compound, space group, system, method, result
Ru₃SiGe₄, No. 156, -, PET-MAD-S 1.6 (machine-learned potential), formation energy 0.07 eV/atom
t-Te, -, "under biaxial strain of -2.4% in the (0001) plane, other dimensions fixed", r2SCAN+D3(BJ), lowest optical phonon at the zone centre (negative if imaginary) 90.19 cm⁻¹
Fe₃Co₄PtPd₄, No. 25, biaxially strained by -2.25% in the (010) plane, vdW-DF2, net magnetic moment 1.43 μB/atom
AuCuSn₂, No. 156, under uniaxial strain of -2% in the [0001] direction, r2SCAN meta-GGA, lattice constant a 4.279 Å; lattice constant c 15.56 Å; density 10.06 g/cm³; mean distance to the nearest neighbour 2.639 Å; shortest distance from Sn to its first shell of neighbours 2.739 Å; longest distance from Sn to its first shell of neighbours 2.844 Å